Calculated properties

Q: What does r²SCAN give for a ZnHf2C(11-20) slab (space group R-3m, no. 166) (9.7 Å film)?
A: The density of states within about 0.2 eV of the Fermi level is 0.601 states/eV per atom.

Q: What does HSE06 give for a neutral Mg monovacancy in InMgCa (space group P31m, no. 157) (27-atom cell)?
A: The density of states within about 0.4 eV of the Fermi level is 0.514 states/eV per atom.

Q: What does LDA give for CoNi7 (space group Fm-3m)?
A: The density of states within about 0.4 eV of the Fermi level is 1.424 states/eV per atom, the spin polarisation near the Fermi level is -64.88 % and the largest spin moment on one atom is 1.658 μB.

Task: estimate the HSE06 result for a Fe-on-Si substitution (site 3 of 3) in SrSiO3 (space group P-1, no. 2) (1 in 6).
Answer: computed widest gap near the Fermi level 2.390 eV, computed gap between filled and empty levels 2.390 eV, net spin moment of the cell 4 μB and largest spin moment on one atom 3.170 μB